Within AM05, CaBiSbO4 in C2/m (2 + 2 superlattice) (remark: doubtful: it includes the strain energy of another functional's geometry) is found to have a formation energy of -1.81 eV per atom.
ZrNbGa in #129 was studied in PET-MAD-S 1.6 (machine-learned potential), where its formation energy equals -0.49 eV per atom.
Within PBEsol, ordered Hf$_{0.5}$Ti$_{0.5}$Ag in #11 (4:4 superlattice) is found to have a formation energy of -0.11 eV per atom.
Within PBEsol+D3(BJ), BaAgBi in P63/mmc (remark: doubtful: it includes the strain energy of another functional's geometry) is found to have a formation energy of -0.65 eV per atom.
ZrTaNbMoS8 in Cm (1 + 1 superlattice) was studied in r2SCAN+D3(BJ), where its formation energy equals -1.25 eV per atom.
Within r²SCAN, In2SeS in P2/m (1 + 1 superlattice) is found to have a formation energy of -0.67 eV per atom.
ScTiCuAl$_3$ in #156 (1:1 superlattice) was studied in OFR2, where its formation energy equals -0.39 eV per atom.
V$_2$Cr$_2$GaSnC$_2$ in #164 (2:2 superlattice) was studied in MS-B86bl (remark: doubtful: it includes the strain energy of another functional's geometry), where its formation energy equals -0.21 eV per atom.